CoNi5Si3 (space group I-4m2) / PBEsol / elastic constant C33: 286.1 GPa / elastic constant C44: 66.46 GPa / Poisson's ratio (Hill average): 0.356 / longitudinal speed of sound in a polycrystal: 6.369 km/s / transverse speed of sound in a polycrystal: 3.014 km/s / elastic Debye temperature: 441.3 K
Ge2SnSiO8 (space group Pmmm), -1% axial strain in the [001] direction / MACE-MPA-0 (machine-learned potential) / volume: 9.9 Å³ per atom
K2VBr6 (space group Fm-3m), magnetic moments reversed on every other (001) plane / PBEsol / largest spin moment on one atom: 1.026 μB / energy relative to the ferromagnetic start: 44.11 meV per V atom
TiBi2FeO6 (space group R-3), ε_biax = +3% in the (0001) plane / r²SCAN / lattice constant a: 5.906 Å / lattice constant c: 12.93 Å / density: 7.878 g/cm³ / mean distance to the nearest neighbour: 2.083 Å / shortest distance from Fe to its first shell of neighbours: 2.196 Å / longest distance from Fe to its first shell of neighbours: 2.196 Å
BaErP2O8 (space group P-3m1) / MACE-MPA-0 (machine-learned potential) / shear modulus (Hill average): 23.29 GPa / Young's modulus (Hill average): 62.13 GPa / elastic constant C11: 100.8 GPa / elastic constant C12: 51.00 GPa / elastic constant C13: 38.64 GPa / elastic constant C33: 103.7 GPa
Sc12AlSn3 (space group P4/mmm) / BEEF-vdW / energy of formation: -0.36 eV per atom
CHF3 (space group P6_3), 3 GPa / SCAN / calculated band gap: 10.55 eV
CrIr7 (space group Fm-3m), (111) in-plane biaxial strain of +3%, no out-of-plane cell relaxation / HSE06 / net moment: 0.17 μB per atom